With HSE06 (partly with r2SCAN force constants) + T-matrix and Boltzmann transport, we obtain for a zinc atom occupying a germanium lattice site in zinc-blende GeSi (F-43m, No. 216) (ordered approximant, net defect charge -2 e, 1×10²⁶ defects/m³, e-ph scattering omitted) (remark: the same calculation in r2SCAN missed its lab check on dopants that give free carriers; the real, disordered material conducts heat much less well) a reduction in lattice thermal conductivity at room temperature of 35 % and an additional thermal resistivity at room temperature of 4.1 m K/kW. Calculations on SiF3N(CH3)2 surface species on an MoSi2(112) slab (tetragonal, Si-terminated) with r2SCAN+rVV10//rev-vdW-DF2 (remark: the same calculation in rev-vdW-DF2 missed its lab check on binding energies) yield a free energy of adsorption with harmonic vibrational contributions at 200 °C and 10 Pa of 0.43 eV, a free energy of adsorption with harmonic vibrational contributions at 300 °C and 10 Pa of 0.71 eV and a free energy of adsorption with harmonic vibrational contributions at 400 °C and 10 Pa of 0.98 eV. With scalar-relativistic PBE0, we obtain for the helium–niobium neutral-atom pair in isolation (lowest-energy electronic solution found, vs. two non-interacting atoms) (remark: not checked against measurements) an interatomic potential energy U(r) at r = 2.2 Å of 0.078 eV. With ωB97X-D3(BJ), we obtain for the Al(CH3)2Cl + SiH2Cl2 → Al(SiHCl2)(CH3)Cl + CH4 silylation transition state in the gas phase (singlet PES) a forming H–C bond length of 1.51 Å and a Mayer bond index for the forming H-C bond of 0.30. Calculations on Sn in place of one Co atom 4.3 Å below the Co/Si-terminated CoSi(100) surface with BEEF-vdW on rescaled rev-vdW-DF2 geometries (remark: the same calculation in rev-vdW-DF2 missed its lab check on pure metals; the clean slab may be magnetic) yield a substitution energy (Sn taken from solid α-Sn, Co returned to ferromagnetic solid Co) of 4.80 eV. Calculations on an O atom (bonded to 1 In, 1 Ga and 1 Zn; to 1 In, 2 Ga and 1 Zn without the defect; 2.42 Å from the defect) at an O vacancy (charge +2; the missing O was bonded to 2 In and 1 Zn; nearest metals Zn at 2.4 Å, Zn at 2.8 Å, In at 2.9 Å, Ga at 3.9 Å and Zn at 4.0 Å) in low-density amorphous structure of InGaZnO4 at 4.75 grams per cubic centimetre with HSE06 on r2SCAN geometries (remark: such values missed their lab check; a learned potential made the glass; includes a lasting rearrangement of the glass; the sign means little, as η is near 1) yield a ¹⁷O quadrupole coupling constant (C_Q) of 5.63 MHz. Calculations on the band of the O-H stretch of hydrogen-bonded OH bonded to two Hf and Mo (one mode per cell) at the reacting site after the step Mo(CO)6 → Mo(CO)5* + CO on hydroxylated monoclinic HfO2(-111) with terminal and bridging OH densities of 2.3 and 2.3 nm⁻² respectively (cell area 1.3 nm²) with r2SCAN+rVV10 (remark: the product may have lower forms) yield an average length of the stretching bonds of 1.021 Å, an interatomic force constant along the bond axis, from the Cartesian Hessian of 26.2 eV/Å² and a hydrogen-to-oxygen distance in the hydrogen bond of 1.59 Å. Calculations on the surface step CH3C(O)2CHC(CH3)O* + O* → CH3C(O)2CHC(CH2)O* + OH* on the (10-15) face of ruthenium with harmonic transition-state theory on rev-vdW-DF2 (remark: this method missed its lab check on barriers) yield a log10 of the forward rate constant in s⁻¹ at 200 °C, per site at unit coverages of 0.6, a log10 of the forward rate constant in s⁻¹ at 300 °C, per site at unit coverages of 2.7, a log10 of the forward rate constant in s⁻¹ at 400 °C, per site at unit coverages of 4.1 and a log10 kb (s⁻¹ per site, unit coverages) at 300 °C of 0.3. Calculations on AlMe3 on F-terminated Si(100)-(2×1) with one F per dimer atom (non-dissociative adsorption, θ = 0.85 nm⁻²) with CCSD(T)-corrected RPA+rSE//r2SCAN+rVV10 (remark: not checked against measurements; counts from the monomer, though the vapour can be largely dimers; at best metastable, as a reacted form is lower in r2SCAN+rVV10) yield an adsorption energy, negative when adsorption is favourable of -0.58 eV. With ωB97X-D3(BJ), we obtain for gaseous AlI3 (name: aluminium triiodide) a mode 1 harmonic frequency (6 modes sorted low to high) of 64 1/cm, a mode 2 harmonic frequency (6 modes sorted low to high) of 64 1/cm, a mode 3 harmonic frequency (6 modes sorted low to high) of 148 1/cm, a mode 4 harmonic frequency (6 modes sorted low to high) of 172 1/cm, a mode 5 harmonic frequency (6 modes sorted low to high) of 462 1/cm and a mode 6 harmonic frequency (6 modes sorted low to high) of 462 1/cm. With r2SCAN+rVV10, we obtain for one CO2 molecule in H-free a-SiO_xC_y with 9 at.% C (cell composition Si42C10O64) (at the saddle point of the hop through one cell's limiting aperture, a ring window of 9 Si and 9 O atoms, centered 2.43 Å from the closest atom of the undeformed glass, nearest contact C–O 2.52 Å) (remark: the glass is a bond-switching model; for the intact gas, which may also react with the glass) a net molecular charge (Bader) of -0.02 e, a greatest distance between bonded atoms of the molecule of 1.172 Å, a maximum host-atom displacement of 0.17 Å and a strain energy E_strain of the host glass of 0.11 eV. With r2SCAN, we obtain for the 12 In atoms in amorphous In-Ga-Zn oxide (In:Ga:Zn = 1:3:2) (defect-free, quenched sample 3) (remark: not checked against measurements; a learned potential made the glass) a standard deviation of the initial-state In 1s core-level shift across atoms of 0.23 eV, an initial-state min(EB) − ⟨EB⟩ for In 1s of -0.52 eV and a largest upward shift of the In 1s core-level binding energy from its site-averaged value (initial-state model) of 0.32 eV.